First-principles data

[PBEsol] Ti2W3Sn [Cmmm]: E_f = 0.17 eV per atom